Within ωB97M-V/SMD//B3LYP-D4 with no outer waters, aqueous [Co(C5H7NO4)(H2O)3] (octahedral, quartet, ligand bound by 1 amine N and 2 carboxyl O; ligand, in any protonation state: L-glutamate) is found to have a WBI_min(Co–O_carboxyl) of 0.19, a highest Co–O(carboxyl) Wiberg bond order of 0.20, a Wiberg bond index between Co and the amine N of the ligand of 0.21, a lowest Co–OH2 Wiberg bond index of 0.13 and a maximum Co–OH₂ Wiberg bond index of 0.14.